HSE06 run on C4Nb5Mo3 [Cm, no. 8] finished: computed energy band gap = 0.00 eV
r2SCAN run on BeSiBi2 [I-42d] finished: computed energy band gap = 0.38 eV